## MgCuPdZn (F-43m, no. 216)
MACE-MPA-0 (machine-learned potential) results
Hill-averaged shear modulus G$_{H}$: 24.10 GPa
E$_{VRH}$: 66.54 GPa
elastic stiffness constant C$_{11}$: 99.18 GPa
elastic stiffness constant C$_{12}$: 89.57 GPa
elastic stiffness constant C$_{44}$: 59.28 GPa
Poisson's ratio (Hill): 0.381

## Mn2GeS4 (I-42m)
PBEsol results
Hill-averaged shear modulus G$_{H}$: 16.43 GPa
E$_{VRH}$: 41.92 GPa
maximum atom-resolved spin moment: 3.726 Bohr magnetons
Poisson's ratio (Hill): 0.276
longitudinal wave velocity of the polycrystalline aggregate: 3.846 km s⁻¹
experimental value: Mn2GeS4 (orthorhombic, Pnma): ordered moment 4.7 μB (for Mn, 4.2 K)

## Ti$_{2}$CAs (P6$_{3}$/mmc, no. 194)
SevenNet-0 (machine-learned potential) results
Hill-averaged shear modulus G$_{H}$: 61.36 GPa
E$_{VRH}$: 163.3 GPa
elastic stiffness constant C$_{11}$: 209.6 GPa
elastic stiffness constant C$_{12}$: 111.9 GPa
elastic stiffness constant C$_{13}$: 145.8 GPa
elastic stiffness constant C$_{33}$: 235.9 GPa

## PbGe$_{2}$Si$_{2}$ (R3m, no. 160)
SevenNet-l3i5 (machine-learned potential) results
Hill-averaged shear modulus G$_{H}$: 19.67 GPa
E$_{VRH}$: 52.40 GPa
elastic stiffness constant C$_{11}$: 80.84 GPa
elastic stiffness constant C$_{12}$: 37.71 GPa
elastic stiffness constant C$_{13}$: 36.95 GPa
elastic stiffness constant C$_{33}$: 82.61 GPa